Au2SbSe [R-3m] by PET-MAD-S 1.6 (machine-learned potential) → lowest optical phonon at the zone centre (negative if imaginary) -56.99 cm⁻¹
CrHf2Mn [Fm-3m], uniaxially strained by -1% along [111] by LDA → calculated band gap 0.00 eV
Ag15P4S16Cl3 [I-43d], +1.5% biaxial strain in the (110) plane by HSE06 → calculated smallest direct gap 2.517 eV, energy relative to the unstrained cell 1.757 meV/atom, mean in-plane stress, positive in tension 0.836 GPa
Cd3Zn3S4Se2 [C2/m] by r2SCAN → volume 19.5 Å³/atom